Computed values

- interstitial F at the SiO₂/Si(110) interface, graded model, at a coverage of 1.59 × 10¹⁴ atoms cm⁻²: HSE06 (remark: another sort of site lies lower; a nearly equal site gives another shift; energies inside the insulator are largely the cost of charging the slab; an idealized interface; this method failed its lab check) ΔE (interstitial in Si bulk minus main interface site) 1.69 eV, energy of the dopant on an interfacial O site with respect to the main interface site -0.49 eV, interfacial interstitial energy relative to the main interface site 0.00 eV
- cubic ZrN(100) grown on trigonal La₂O₃(0001): r2SCAN+rVV10 closest atomic contact across the interface 2.10 Å, potential step due to the interface dipole -0.09 eV
- cubic MgAu(110)/cubic Y₂O₃(110) stack: r2SCAN+rVV10 with HSE06 band edges (remark: this method failed a lab check: a barrier's change between two metals on one substrate) electron Schottky barrier 1.82 eV, hole Schottky barrier 3.86 eV
- interface of KTa₀.₇₅Nb₀.₂₅O₃ with SrZrO₃ grown on PrScO₃(001): a dielectric-dependent hybrid with spin–orbit coupling (remark: this method failed a lab check: barrier for electrons) CBM of SrZrO₃ relative to KTa₀.₇₅Nb₀.₂₅O₃ 2.063 eV
- amorphous SiO₂/largely crystalline HfO₂ with a layer of Pb-Sr oxide containing 50% Pb and 50% Sr: r2SCAN with HSE06's opening (remark: a learned potential made the glass) theoretical energy gap of the slab 4.157 eV
- interface of PbSnO₃ with K₀.₅Ag₀.₅TaO₃ grown on PbSnO₃(001): a dielectric-dependent hybrid with spin–orbit coupling (remark: this method failed a lab check: barrier for electrons) CBM of K₀.₅Ag₀.₅TaO₃ relative to PbSnO₃ 0.114 eV
- Fd-3m C(100) on I4mm Pb2ZrTiO6(110) [perovskite (100)]: r2SCAN+rVV10 closest atomic contact across the interface 1.43 Å
- orthorhombic Cu₃Ge(001) grown on monoclinic Cu₂SiSe₃(010): r2SCAN+rVV10 (remark: this method failed a lab check: work of separation) interface separation energy 0.93 J m⁻²
- fcc Ag(110) grown on cubic ZrO₂(110): r2SCAN+rVV10 closest atomic contact across the interface 2.37 Å, potential step due to the interface dipole 0.94 eV
- orthorhombic Cu₃Sn(001) grown on tetragonal ThOTe(001): r2SCAN+rVV10 closest atomic contact across the interface 3.55 Å, potential step due to the interface dipole -0.17 eV
- Mg(0001) on a TiO2-terminated SrTiO₃(001) substrate: r2SCAN+rVV10 (remark: this method failed its lab check) work of interfacial separation per unit area 1.13 J m⁻², work of adhesion (limited to the metal's work of cohesion) 1.13 J m⁻², equilibrium contact angle 45 degrees
- I-4 Ni3P(100) on Pmmn CuTe(001): r2SCAN+rVV10 interface separation energy 1.28 J m⁻², closest atomic contact across the interface 2.38 Å, contact potential difference (CPD) 0.08 eV
- F-43m ZnTe(110) on Fd-3m Bi2Sn2O7(110): r2SCAN+rVV10 with HSE06 band edges VBM of ZnTe relative to Bi₂Sn₂O₇ 2.88 eV
- rhombohedral MoS₂(0001) grown on orthorhombic BaMgF₄(010): r2SCAN+rVV10 interface separation energy 0.31 J m⁻², closest atomic contact across the interface 2.98 Å, potential step due to the interface dipole 0.11 eV
- HfSi₂/Si(001) contact, with segregated Ag: r2SCAN with HSE06 band edges (remark: this method failed its lab check) electron Schottky barrier 0.17 eV, hole Schottky barrier 0.95 eV
- Zr₃Si₂/ZnTe(001) contact: r2SCAN interface energy per unit area 0.29 J m⁻²